Relaxed structures from a DFT study of Mg on Ga's site next to P on N's site in GaN (P63mc)

They can include metastable forms and reference structures, such as a clean host or a free molecule. Learned potentials proposed many of the starting structures, and made any amorphous part.

A periodic cell (Ga149MgN149P, charge -1), relaxed in DD-r2SCAN (18.4% exact exchange):
300
Lattice="15.8551 0 0 -7.9275 13.7309 0 0 0 15.4707" pbc="T T T"
Ga 4.748 4.572 -0.001
Ga 7.927 4.579 -0.001
Ga 11.106 4.572 -0.001
Ga 6.343 7.322 -0.001
Ga 9.511 7.322 -0.001
Ga 7.927 10.079 -0.001
P -0.001 1.831 1.827
N 3.253 1.825 1.945
N 6.367 1.836 1.943
N 9.487 1.836 1.943
N 12.601 1.825 1.945
N 4.759 4.579 1.946
N 7.927 4.581 1.944
N 11.095 4.579 1.946
N -1.622 4.652 1.945
N 1.621 4.652 1.945
N -3.189 7.342 1.943
N -0.001 7.339 1.945
N 3.188 7.342 1.943
N 6.345 7.321 1.944
N 9.509 7.321 1.944
N -4.749 10.045 1.943
N 4.748 10.045 1.943
N -1.586 10.07 1.943
N 1.585 10.07 1.943
N 7.927 10.066 1.946
N -6.296 12.747 1.945
N 6.295 12.747 1.945
N -3.159 12.808 1.945
N -0.001 12.815 1.943
N 3.157 12.808 1.945
Ga 1.752 0.819 2.643
Ga 14.102 0.819 2.643
Ga 4.804 0.911 2.578
Ga 7.927 0.914 2.58
Ga 11.05 0.911 2.578
Ga 3.163 3.657 2.571
Ga 6.342 3.664 2.574
Ga 9.511 3.664 2.574
Ga 12.691 3.657 2.571
Ga -0.001 3.854 2.643
Ga 4.758 6.408 2.574
Ga 7.927 6.408 2.576
Ga 11.096 6.408 2.574
Ga -1.606 6.452 2.578
Ga 1.605 6.452 2.578
Ga -3.17 9.155 2.58
Ga -0.001 9.161 2.576
Ga 3.169 9.155 2.58
Ga 6.343 9.152 2.574
Ga 9.511 9.152 2.574
Ga -4.729 11.861 2.578
Ga -1.58 11.897 2.576
Ga 1.578 11.897 2.576
Ga 4.728 11.861 2.578
Ga 7.927 11.909 2.571
N 4.771 0.912 4.528
N 7.927 0.912 4.526
N 11.083 0.912 4.528
N 3.17 3.662 4.526
N 6.344 3.662 4.522
N 9.51 3.662 4.522
N 12.684 3.662 4.526
N -1.591 6.422 4.528
N 1.59 6.422 4.528
N 4.757 6.41 4.522
N 7.927 6.408 4.523
N 11.097 6.41 4.522
N -3.169 9.156 4.526
N -0.001 9.159 4.523
N 3.168 9.156 4.526
N 6.34 9.152 4.522
N 9.514 9.152 4.522
N -4.747 11.889 4.528
N -1.582 11.898 4.523
N 1.581 11.898 4.523
N 4.746 11.889 4.528
N 7.927 11.901 4.526
N 1.628 0.89 4.582
N 14.225 0.89 4.582
N -0.001 3.712 4.582
Ga -0.001 1.831 5.101
Ga 4.758 4.578 5.149
Ga 11.096 4.578 5.149
Ga 7.927 10.067 5.149
Ga 3.191 1.834 5.177
Ga 6.348 1.832 5.159
Ga 9.506 1.832 5.159
Ga 12.662 1.834 5.177
Ga -1.6 4.594 5.177
Ga 1.598 4.594 5.177
Ga 7.927 4.578 5.155
Ga -3.176 7.328 5.159
Ga -0.001 7.329 5.156
Ga 3.175 7.328 5.159
Ga 6.342 7.323 5.155
Ga 9.512 7.323 5.155
Ga -4.755 10.063 5.159
Ga -1.585 10.07 5.158
Ga 1.584 10.07 5.158
Ga 4.754 10.063 5.159
Ga -6.335 12.795 5.177
Ga -3.167 12.813 5.156
Ga -0.001 12.814 5.158
Ga 3.166 12.813 5.156
Ga 6.334 12.795 5.177
N -0.001 1.831 7.075
N 3.18 1.834 7.116
N 6.345 1.833 7.102
N 9.508 1.833 7.102
N 12.673 1.834 7.116
N -1.594 4.584 7.116
N 1.593 4.584 7.116
N 4.762 4.581 7.095
N 7.927 4.578 7.1
N 11.092 4.581 7.095
N -3.176 7.326 7.102
N -0.001 7.328 7.1
N 3.174 7.326 7.102
N 6.342 7.323 7.1
N 9.511 7.323 7.1
N -4.757 10.065 7.102
N -1.586 10.07 7.103
N 1.585 10.07 7.103
N 4.756 10.065 7.102
N 7.927 10.062 7.095
N -6.34 12.805 7.116
N -3.168 12.813 7.1
N -0.001 12.815 7.103
N 3.167 12.813 7.1
N 6.339 12.805 7.116
Ga 1.58 0.919 7.723
Ga 4.763 0.912 7.735
Ga 7.927 0.915 7.737
Ga 11.091 0.912 7.735
Ga 14.274 0.919 7.723
Ga -0.001 3.656 7.723
Ga 3.179 3.667 7.733
Ga 6.343 3.663 7.735
Ga 9.511 3.663 7.735
Ga 12.674 3.667 7.733
Ga -1.587 6.416 7.735
Ga 1.586 6.416 7.735
Ga 4.758 6.408 7.735
Ga 7.927 6.408 7.735
Ga 11.096 6.408 7.735
Ga -3.172 9.154 7.737
Ga -0.001 9.155 7.737
Ga 3.17 9.154 7.737
Ga 6.342 9.152 7.735
Ga 9.512 9.152 7.735
Ga -4.751 11.896 7.735
Ga -1.585 11.9 7.737
Ga 1.584 11.9 7.737
Ga 4.749 11.896 7.735
Ga 7.927 11.89 7.733
N 1.583 0.916 9.674
N 4.765 0.911 9.673
N 7.927 0.915 9.679
N 11.089 0.911 9.673
N 14.27 0.916 9.674
N -0.001 3.66 9.674
N 3.18 3.667 9.667
N 6.343 3.663 9.678
N 9.511 3.663 9.678
N 12.673 3.667 9.667
N -1.587 6.418 9.673
N 1.585 6.418 9.673
N 4.757 6.409 9.678
N 7.927 6.408 9.679
N 11.096 6.409 9.678
N -3.171 9.155 9.679
N -0.001 9.156 9.68
N 3.17 9.155 9.679
N 6.341 9.152 9.678
N 9.512 9.152 9.678
N -4.748 11.895 9.673
N -1.585 11.899 9.68
N 1.583 11.899 9.68
N 4.747 11.895 9.673
N 7.927 11.889 9.667
Ga -0.001 1.831 10.328
Ga 3.18 1.835 10.289
Ga 6.343 1.831 10.314
Ga 9.511 1.831 10.314
Ga 12.674 1.835 10.289
Ga -1.595 4.583 10.289
Ga 1.594 4.583 10.289
Ga 4.758 4.578 10.317
Ga 7.927 4.577 10.315
Ga 11.095 4.578 10.317
Ga -3.173 7.324 10.314
Ga -0.001 7.325 10.315
Ga 3.172 7.324 10.314
Ga 6.341 7.323 10.315
Ga 9.512 7.323 10.315
Ga -4.757 10.068 10.314
Ga -1.586 10.07 10.315
Ga 1.585 10.07 10.315
Ga 4.755 10.068 10.314
Ga 7.927 10.067 10.317
Ga -6.342 12.805 10.289
Ga -3.17 12.815 10.315
Ga -0.001 12.815 10.315
Ga 3.169 12.815 10.315
Ga 6.34 12.805 10.289
N 3.2 1.843 12.218
N 12.654 1.843 12.218
N -1.612 4.596 12.218
N 1.61 4.596 12.218
N -6.339 12.784 12.218
N 6.338 12.784 12.218
N -0.001 1.831 12.29
N 6.347 1.833 12.254
N 9.507 1.833 12.254
N 4.76 4.579 12.259
N 7.927 4.578 12.258
N 11.094 4.579 12.259
N -3.177 7.327 12.254
N -0.001 7.324 12.256
N 3.175 7.327 12.254
N 6.342 7.323 12.258
N 9.511 7.323 12.258
N -4.756 10.063 12.254
N -1.586 10.07 12.257
N 1.585 10.07 12.257
N 4.755 10.063 12.254
N 7.927 10.065 12.259
N -3.171 12.815 12.256
N -0.001 12.815 12.257
N 3.17 12.815 12.256
Ga 1.645 0.881 12.836
Ga 14.209 0.881 12.836
Ga -0.001 3.731 12.836
Ga 4.762 0.918 12.894
Ga 7.927 0.916 12.892
Ga 11.092 0.918 12.894
Ga 3.168 3.66 12.889
Ga 6.342 3.662 12.894
Ga 9.512 3.662 12.894
Ga 12.686 3.66 12.889
Ga -1.591 6.412 12.894
Ga 1.59 6.412 12.894
Ga 4.756 6.408 12.894
Ga 7.927 6.408 12.892
Ga 11.097 6.408 12.894
Ga -3.172 9.154 12.892
Ga -0.001 9.153 12.893
Ga 3.171 9.154 12.892
Ga 6.341 9.154 12.894
Ga 9.512 9.154 12.894
Ga -4.756 11.894 12.894
Ga -1.587 11.901 12.893
Ga 1.585 11.901 12.893
Ga 4.755 11.894 12.894
Ga 7.927 11.903 12.889
N 1.728 0.833 14.724
N 14.125 0.833 14.724
N -0.001 3.827 14.724
N 4.788 0.914 14.833
N 7.927 0.914 14.833
N 11.066 0.914 14.833
N 3.167 3.66 14.835
N 6.343 3.665 14.837
N 9.511 3.665 14.837
N 12.687 3.66 14.835
N -1.601 6.436 14.833
N 1.6 6.436 14.833
N 4.759 6.408 14.837
N 7.927 6.408 14.835
N 11.094 6.408 14.837
N -3.17 9.155 14.833
N -0.001 9.159 14.835
N 3.169 9.155 14.833
N 6.343 9.151 14.837
N 9.511 9.151 14.837
N -4.74 11.873 14.833
N -1.582 11.898 14.835
N 1.581 11.898 14.835
N 4.739 11.873 14.833
N 7.927 11.904 14.835
Mg -0.001 1.831 14.961
Ga 3.17 1.81 15.46
Ga 6.349 1.832 15.468
Ga 9.504 1.832 15.468
Ga 12.683 1.81 15.46
Ga -1.568 4.587 15.46
Ga 1.567 4.587 15.46
Ga -3.177 7.33 15.468
Ga -0.001 7.323 15.463
Ga 3.175 7.33 15.468
Ga -4.754 10.062 15.468
Ga -1.587 10.069 15.467
Ga 1.586 10.069 15.467
Ga 4.753 10.062 15.468
Ga -6.325 12.826 15.46
Ga -3.172 12.816 15.463
Ga -0.001 12.816 15.467
Ga 3.171 12.816 15.463
Ga 6.324 12.826 15.46

A periodic cell (Ga149MgN149P, net moment 1 μB), relaxed in r2SCAN:
300
Lattice="15.919 0 0 -7.9595 13.7863 0 0 0 15.5531" pbc="T T T"
Ga 4.773 4.595 0
Ga 7.958 4.598 0
Ga 11.143 4.595 0
Ga 6.369 7.352 0
Ga 9.548 7.352 0
Ga 7.958 10.111 0
P -0.002 1.838 1.88
N 3.274 1.836 1.953
N 6.393 1.845 1.951
N 9.523 1.845 1.951
N 12.643 1.836 1.954
N 4.779 4.598 1.955
N 7.958 4.6 1.953
N 11.137 4.598 1.955
N -1.637 4.676 1.953
N 1.634 4.676 1.953
N -3.205 7.373 1.951
N -0.001 7.367 1.954
N 3.202 7.373 1.951
N 6.37 7.351 1.953
N 9.546 7.351 1.953
N -4.77 10.083 1.951
N -1.594 10.11 1.952
N 1.591 10.11 1.952
N 4.767 10.083 1.951
N 7.958 10.105 1.955
N -6.322 12.789 1.953
N 6.319 12.789 1.954
N -3.173 12.86 1.954
N -0.001 12.868 1.952
N 3.17 12.86 1.954
Ga 1.806 0.795 2.638
Ga 14.11 0.795 2.638
Ga 4.835 0.913 2.596
Ga 7.958 0.917 2.596
Ga 11.081 0.913 2.596
Ga 3.186 3.679 2.591
Ga 6.37 3.68 2.59
Ga 9.546 3.68 2.59
Ga 12.73 3.679 2.591
Ga -0.001 3.926 2.638
Ga 4.779 6.436 2.59
Ga 7.958 6.434 2.592
Ga 11.137 6.436 2.59
Ga -1.618 6.49 2.596
Ga 1.615 6.49 2.596
Ga -3.183 9.192 2.596
Ga -0.001 9.201 2.591
Ga 3.18 9.192 2.596
Ga 6.367 9.186 2.59
Ga 9.549 9.186 2.59
Ga -4.741 11.899 2.596
Ga -1.585 11.943 2.591
Ga 1.582 11.944 2.591
Ga 4.738 11.899 2.596
Ga 7.958 11.944 2.591
N 7.958 0.917 4.549
N 3.182 3.676 4.549
N 6.368 3.676 4.545
N 9.548 3.676 4.545
N 12.734 3.676 4.549
N 4.775 6.436 4.545
N 7.958 6.434 4.546
N 11.141 6.436 4.545
N -3.183 9.192 4.549
N -0.001 9.195 4.546
N 3.18 9.192 4.549
N 6.365 9.19 4.545
N 9.551 9.19 4.545
N -1.59 11.946 4.546
N 1.587 11.946 4.546
N 7.958 11.949 4.549
N 1.622 0.901 4.577
N 4.786 0.916 4.551
N 11.13 0.916 4.552
N 14.294 0.901 4.577
N -0.001 3.713 4.577
N -1.597 6.446 4.551
N 1.594 6.446 4.551
N -4.768 11.939 4.551
N 4.766 11.939 4.552
Ga -0.001 1.838 5.149
Ga 3.204 1.844 5.202
Ga 6.373 1.84 5.19
Ga 9.543 1.84 5.19
Ga 12.712 1.844 5.202
Ga -1.61 4.612 5.202
Ga 1.607 4.612 5.202
Ga 4.779 4.598 5.181
Ga 7.958 4.597 5.185
Ga 11.137 4.598 5.181
Ga -3.191 7.358 5.19
Ga -0.001 7.36 5.188
Ga 3.188 7.358 5.19
Ga 6.367 7.352 5.185
Ga 9.549 7.352 5.185
Ga -4.775 10.103 5.19
Ga -1.592 10.111 5.187
Ga 1.589 10.111 5.187
Ga 4.773 10.103 5.19
Ga 7.958 10.105 5.181
Ga -6.363 12.845 5.202
Ga 6.36 12.845 5.202
Ga -3.179 12.864 5.188
Ga -0.001 12.866 5.187
Ga 3.176 12.864 5.188
N -0.001 1.838 7.116
N 3.186 1.839 7.15
N 6.368 1.84 7.14
N 9.548 1.84 7.14
N 12.73 1.839 7.15
N -1.596 4.598 7.15
N 1.593 4.598 7.15
N 4.778 4.597 7.134
N 7.958 4.597 7.137
N 11.139 4.597 7.134
N -3.188 7.354 7.14
N -0.001 7.356 7.138
N 3.185 7.354 7.14
N 6.367 7.352 7.137
N 9.549 7.352 7.137
N -4.778 10.107 7.14
N -1.593 10.11 7.139
N 1.59 10.11 7.139
N 4.775 10.107 7.14
N 7.958 10.106 7.134
N -6.368 12.864 7.15
N -3.183 12.866 7.138
N -0.001 12.867 7.139
N 3.18 12.866 7.139
N 6.365 12.864 7.15
Ga 1.586 0.922 7.777
Ga 4.781 0.916 7.778
Ga 7.958 0.919 7.779
Ga 11.136 0.916 7.778
Ga 14.331 0.922 7.777
Ga -0.001 3.671 7.777
Ga 3.19 3.681 7.777
Ga 6.368 3.678 7.778
Ga 9.549 3.678 7.778
Ga 12.727 3.681 7.777
Ga -1.594 6.441 7.778
Ga 1.591 6.441 7.778
Ga 4.777 6.434 7.778
Ga 7.958 6.434 7.777
Ga 11.14 6.434 7.778
Ga -3.185 9.191 7.779
Ga -0.001 9.193 7.779
Ga 3.182 9.191 7.779
Ga 6.367 9.189 7.778
Ga 9.549 9.189 7.778
Ga -4.771 11.944 7.778
Ga -1.591 11.947 7.779
Ga 1.589 11.947 7.779
Ga 4.768 11.944 7.778
Ga 7.958 11.94 7.777
N 1.585 0.922 9.738
N 4.78 0.916 9.726
N 7.958 0.918 9.729
N 11.136 0.916 9.726
N 14.331 0.922 9.738
N -0.001 3.671 9.738
N 3.188 3.68 9.723
N 6.367 3.678 9.729
N 9.549 3.678 9.729
N 12.728 3.68 9.723
N -1.593 6.44 9.726
N 1.591 6.44 9.726
N 4.776 6.434 9.729
N 7.958 6.434 9.729
N 11.141 6.434 9.729
N -3.184 9.192 9.729
N -0.001 9.192 9.73
N 3.182 9.192 9.729
N 6.367 9.19 9.729
N 9.55 9.19 9.729
N -4.772 11.945 9.726
N -1.592 11.948 9.73
N 1.589 11.948 9.73
N 4.769 11.945 9.726
N 7.958 11.941 9.723
Ga -0.001 1.838 10.404
Ga 3.192 1.842 10.353
Ga 6.369 1.84 10.368
Ga 9.548 1.84 10.368
Ga 12.724 1.842 10.353
Ga -1.602 4.602 10.353
Ga 1.599 4.602 10.353
Ga 4.778 4.598 10.372
Ga 7.958 4.596 10.37
Ga 11.138 4.598 10.372
Ga -3.187 7.354 10.368
Ga -0.001 7.355 10.37
Ga 3.185 7.354 10.368
Ga 6.367 7.353 10.37
Ga 9.549 7.353 10.37
Ga -4.777 10.107 10.368
Ga -1.593 10.11 10.37
Ga 1.59 10.11 10.37
Ga 4.774 10.107 10.368
Ga 7.958 10.106 10.372
Ga -6.367 12.857 10.353
Ga -3.183 12.866 10.37
Ga -0.001 12.867 10.37
Ga 3.18 12.866 10.37
Ga 6.365 12.857 10.353
N 3.209 1.848 12.297
N 6.372 1.841 12.317
N 9.544 1.841 12.317
N 12.707 1.848 12.297
N -1.615 4.614 12.297
N 1.612 4.614 12.297
N 4.777 4.597 12.323
N 7.958 4.597 12.321
N 11.139 4.597 12.323
N -3.191 7.357 12.317
N -0.001 7.354 12.32
N 3.188 7.357 12.317
N 6.367 7.352 12.321
N 9.549 7.352 12.321
N -4.777 10.103 12.317
N -1.593 10.11 12.32
N 1.59 10.11 12.32
N 4.774 10.103 12.317
N 7.958 10.107 12.323
N -6.364 12.84 12.297
N 6.361 12.84 12.297
N -3.184 12.867 12.32
N -0.001 12.867 12.32
N 3.181 12.867 12.32
N -0.001 1.838 12.397
Ga 1.659 0.88 12.92
Ga 14.257 0.88 12.92
Ga -0.001 3.756 12.92
Ga 4.789 0.919 12.962
Ga 7.958 0.919 12.959
Ga 11.128 0.919 12.962
Ga 3.185 3.678 12.962
Ga 6.368 3.678 12.962
Ga 9.548 3.678 12.962
Ga 12.731 3.678 12.962
Ga -1.6 6.447 12.962
Ga 1.597 6.447 12.962
Ga 4.776 6.435 12.962
Ga 7.958 6.434 12.961
Ga 11.14 6.435 12.962
Ga -3.185 9.191 12.959
Ga -0.001 9.193 12.961
Ga 3.182 9.191 12.959
Ga 6.366 9.189 12.962
Ga 9.55 9.189 12.962
Ga -4.769 11.936 12.962
Ga -1.592 11.947 12.961
Ga 1.589 11.947 12.961
Ga 4.767 11.936 12.962
Ga 7.958 11.945 12.962
N 1.723 0.843 14.849
N 14.193 0.843 14.85
N -0.001 3.83 14.849
N 4.808 0.916 14.91
N 7.958 0.917 14.909
N 11.109 0.916 14.91
N 3.181 3.676 14.917
N 6.368 3.679 14.914
N 9.548 3.679 14.914
N 12.735 3.676 14.917
N 4.777 6.434 14.914
N 7.958 6.434 14.912
N 11.139 6.434 14.914
N -1.607 6.464 14.91
N 1.604 6.464 14.91
N -3.183 9.192 14.909
N -0.001 9.196 14.912
N 3.18 9.192 14.909
N 6.367 9.188 14.914
N 9.549 9.188 14.914
N -4.758 11.921 14.91
N -1.589 11.946 14.912
N 1.586 11.946 14.912
N 4.755 11.921 14.91
N 7.958 11.95 14.917
Mg -0.001 1.839 14.963
Ga 3.204 1.825 15.545
Ga 12.713 1.825 15.545
Ga -1.592 4.621 15.545
Ga 1.589 4.621 15.545
Ga -0.001 7.358 15.547
Ga -1.593 10.11 15.55
Ga 1.591 10.11 15.55
Ga -6.346 12.856 15.545
Ga -3.181 12.865 15.547
Ga -0.001 12.868 15.55
Ga 3.178 12.865 15.547
Ga 6.344 12.856 15.545
Ga 6.379 1.84 15.55
Ga 9.538 1.84 15.55
Ga -3.193 7.363 15.55
Ga 3.19 7.363 15.55
Ga -4.772 10.099 15.55
Ga 4.77 10.099 15.55

A periodic cell (Ga149MgN149P, charge -1), relaxed in r2SCAN:
300
Lattice="15.919 0 0 -7.9595 13.7863 0 0 0 15.5531" pbc="T T T"
Ga 6.375 1.839 -0.002
Ga 9.543 1.839 -0.002
Ga 4.767 4.591 0
Ga 7.959 4.597 0
Ga 11.151 4.591 0
Ga -3.189 7.36 -0.002
Ga 3.188 7.36 -0.002
Ga 6.368 7.352 0
Ga 9.549 7.352 0
Ga -4.773 10.103 -0.002
Ga 4.772 10.103 -0.002
Ga 7.959 10.12 0
P -0.001 1.838 1.838
N 3.265 1.832 1.954
N 6.392 1.844 1.952
N 9.526 1.844 1.952
N 12.652 1.832 1.954
N 4.777 4.597 1.955
N 7.959 4.599 1.954
N 11.14 4.597 1.955
N -1.628 4.67 1.954
N 1.627 4.67 1.954
N -3.202 7.372 1.952
N -0.001 7.368 1.954
N 3.2 7.372 1.952
N 6.37 7.351 1.954
N 9.547 7.351 1.954
N -4.769 10.086 1.952
N -1.592 10.11 1.953
N 1.591 10.11 1.953
N 4.767 10.086 1.952
N 7.959 10.107 1.955
N -6.322 12.799 1.954
N 6.32 12.799 1.954
N -3.172 12.86 1.954
N -0.001 12.867 1.953
N 3.17 12.86 1.954
Ga 4.822 0.915 2.593
Ga 7.959 0.917 2.594
Ga 11.095 0.915 2.593
Ga 3.175 3.672 2.586
Ga 6.368 3.679 2.588
Ga 9.55 3.679 2.588
Ga 12.742 3.672 2.586
Ga 4.777 6.433 2.588
Ga 7.959 6.434 2.591
Ga 11.14 6.433 2.588
Ga -1.612 6.477 2.593
Ga 1.611 6.477 2.593
Ga -3.183 9.192 2.594
Ga -0.001 9.198 2.59
Ga 3.182 9.192 2.594
Ga 6.368 9.189 2.588
Ga 9.549 9.189 2.588
Ga -4.749 11.909 2.593
Ga -1.586 11.945 2.59
Ga 1.585 11.945 2.59
Ga 4.747 11.909 2.593
Ga 7.959 11.957 2.586
Ga 1.756 0.824 2.658
Ga 14.161 0.824 2.658
Ga -0.001 3.867 2.658
N 7.959 0.916 4.549
N 3.183 3.676 4.549
N 6.369 3.676 4.544
N 9.548 3.676 4.544
N 12.735 3.676 4.549
N 4.776 6.436 4.544
N 7.959 6.434 4.546
N 11.142 6.436 4.544
N -3.182 9.192 4.549
N -0.001 9.195 4.546
N 3.18 9.192 4.549
N 6.366 9.189 4.544
N 9.552 9.189 4.544
N -1.589 11.946 4.546
N 1.587 11.946 4.546
N 7.959 11.949 4.549
N 1.635 0.894 4.605
N 4.79 0.916 4.551
N 11.128 0.916 4.551
N 14.283 0.894 4.605
N -0.001 3.727 4.605
N -1.597 6.448 4.551
N 1.596 6.448 4.551
N -4.766 11.937 4.551
N 4.765 11.937 4.551
Ga -0.001 1.838 5.13
Ga 3.204 1.842 5.205
Ga 6.373 1.84 5.187
Ga 9.544 1.84 5.187
Ga 12.713 1.842 5.205
Ga -1.606 4.612 5.205
Ga 1.605 4.612 5.205
Ga 4.777 4.596 5.178
Ga 7.959 4.596 5.183
Ga 11.141 4.596 5.178
Ga -3.189 7.358 5.187
Ga -0.001 7.358 5.185
Ga 3.187 7.358 5.187
Ga 6.368 7.352 5.183
Ga 9.55 7.352 5.183
Ga -4.774 10.104 5.187
Ga -1.591 10.111 5.186
Ga 1.59 10.111 5.186
Ga 4.773 10.104 5.187
Ga 7.959 10.108 5.178
Ga -6.361 12.847 5.205
Ga 6.359 12.847 5.205
Ga -3.18 12.865 5.185
Ga -0.001 12.866 5.186
Ga 3.179 12.865 5.185
N -0.001 1.838 7.111
N 6.371 1.84 7.139
N 9.547 1.84 7.139
N 4.781 4.599 7.132
N 7.959 4.597 7.137
N 11.137 4.599 7.132
N -3.188 7.355 7.139
N -0.001 7.357 7.137
N 3.187 7.355 7.139
N 6.368 7.352 7.137
N 9.55 7.352 7.137
N -4.776 10.106 7.139
N -1.592 10.11 7.139
N 1.591 10.11 7.139
N 4.775 10.106 7.139
N 7.959 10.103 7.132
N -3.181 12.865 7.137
N -0.001 12.867 7.139
N 3.18 12.865 7.137
N 3.193 1.841 7.153
N 12.725 1.841 7.153
N -1.6 4.603 7.153
N 1.599 4.603 7.153
N -6.366 12.857 7.153
N 6.365 12.857 7.153
Ga 1.586 0.922 7.766
Ga 4.782 0.916 7.777
Ga 7.959 0.919 7.779
Ga 11.136 0.916 7.777
Ga 14.332 0.922 7.766
Ga -0.001 3.67 7.766
Ga 3.192 3.682 7.776
Ga 6.368 3.678 7.777
Ga 9.55 3.678 7.777
Ga 12.725 3.682 7.776
Ga -1.593 6.441 7.777
Ga 1.592 6.441 7.777
Ga 4.777 6.434 7.777
Ga 7.959 6.434 7.777
Ga 11.141 6.434 7.777
Ga -3.184 9.191 7.779
Ga -0.001 9.192 7.779
Ga 3.183 9.191 7.779
Ga 6.368 9.189 7.777
Ga 9.55 9.189 7.777
Ga -4.77 11.944 7.777
Ga -1.591 11.948 7.779
Ga 1.59 11.948 7.779
Ga 4.769 11.944 7.777
Ga 7.959 11.938 7.776
N 1.59 0.92 9.725
N 4.784 0.914 9.724
N 7.959 0.918 9.729
N 11.133 0.914 9.724
N 14.328 0.92 9.725
N -0.001 3.675 9.725
N 3.193 3.682 9.718
N 6.368 3.677 9.729
N 9.549 3.677 9.729
N 12.725 3.682 9.718
N -1.593 6.444 9.724
N 1.592 6.444 9.724
N 4.776 6.434 9.729
N 7.959 6.434 9.73
N 11.141 6.434 9.729
N -3.184 9.191 9.729
N -0.001 9.193 9.73
N 3.182 9.191 9.729
N 6.367 9.189 9.729
N 9.551 9.189 9.729
N -4.768 11.943 9.724
N -1.591 11.947 9.73
N 1.59 11.947 9.73
N 4.766 11.943 9.724
N 7.959 11.937 9.718
Ga 3.193 1.843 10.345
Ga 12.725 1.843 10.345
Ga -1.601 4.602 10.345
Ga 1.6 4.602 10.345
Ga -6.367 12.857 10.345
Ga 6.366 12.857 10.345
Ga -0.001 1.838 10.385
Ga 6.369 1.839 10.37
Ga 9.549 1.839 10.37
Ga 4.777 4.597 10.373
Ga 7.959 4.596 10.371
Ga 11.14 4.597 10.373
Ga -3.186 7.354 10.37
Ga -0.001 7.354 10.371
Ga 3.184 7.354 10.37
Ga 6.367 7.353 10.371
Ga 9.551 7.353 10.371
Ga -4.776 10.108 10.37
Ga -1.592 10.11 10.371
Ga 1.591 10.11 10.371
Ga 4.775 10.108 10.37
Ga 7.959 10.107 10.373
Ga -3.183 12.867 10.371
Ga -0.001 12.867 10.371
Ga 3.182 12.867 10.371
N 6.373 1.841 12.319
N 9.545 1.841 12.319
N 3.212 1.851 12.282
N 12.705 1.851 12.282
N -1.618 4.615 12.282
N 1.617 4.615 12.282
N 4.779 4.598 12.323
N 7.959 4.597 12.322
N 11.139 4.598 12.323
N -3.19 7.357 12.319
N -0.001 7.353 12.321
N 3.188 7.357 12.319
N 6.368 7.352 12.322
N 9.55 7.352 12.322
N -4.776 10.104 12.319
N -1.592 10.11 12.321
N 1.591 10.11 12.321
N 4.774 10.104 12.319
N 7.959 10.105 12.323
N -6.365 12.836 12.282
N 6.363 12.836 12.282
N -3.184 12.867 12.321
N -0.001 12.867 12.321
N 3.183 12.867 12.321
N -0.001 1.838 12.356
Ga 1.652 0.884 12.907
Ga 14.266 0.884 12.907
Ga -0.001 3.746 12.907
Ga 4.781 0.922 12.963
Ga 7.959 0.92 12.961
Ga 11.136 0.922 12.963
Ga 3.181 3.675 12.958
Ga 6.367 3.677 12.963
Ga 9.55 3.677 12.963
Ga 12.737 3.675 12.958
Ga -1.598 6.438 12.963
Ga 1.596 6.438 12.963
Ga 4.775 6.434 12.963
Ga 7.959 6.434 12.962
Ga 11.142 6.434 12.963
Ga -3.185 9.191 12.961
Ga -0.001 9.19 12.963
Ga 3.184 9.191 12.961
Ga 6.367 9.191 12.963
Ga 9.551 9.191 12.963
Ga -4.775 11.942 12.963
Ga -1.593 11.948 12.963
Ga 1.592 11.948 12.963
Ga 4.774 11.942 12.963
Ga 7.959 11.951 12.958
N 1.734 0.837 14.803
N 14.184 0.837 14.803
N -0.001 3.841 14.803
N 4.807 0.918 14.911
N 7.959 0.918 14.91
N 11.111 0.918 14.911
N 3.179 3.674 14.913
N 6.368 3.679 14.915
N 9.549 3.679 14.915
N 12.738 3.674 14.913
N 4.778 6.434 14.915
N 7.959 6.434 14.913
N 11.139 6.434 14.915
N -1.608 6.462 14.911
N 1.606 6.462 14.911
N -3.183 9.192 14.91
N -0.001 9.196 14.913
N 3.182 9.192 14.91
N 6.369 9.188 14.915
N 9.549 9.188 14.915
N -4.76 11.921 14.911
N -1.588 11.946 14.913
N 1.587 11.946 14.913
N 4.758 11.921 14.911
N 7.959 11.953 14.913
Mg -0.001 1.838 15.046
Ga 3.183 1.817 15.543
Ga 12.735 1.817 15.543
Ga -1.574 4.606 15.543
Ga 1.573 4.606 15.543
Ga -0.001 7.353 15.546
Ga -1.593 10.11 15.55
Ga 1.592 10.11 15.55
Ga -6.35 12.878 15.543
Ga -3.185 12.867 15.546
Ga -0.001 12.868 15.55
Ga 3.183 12.867 15.546
Ga 6.349 12.878 15.543
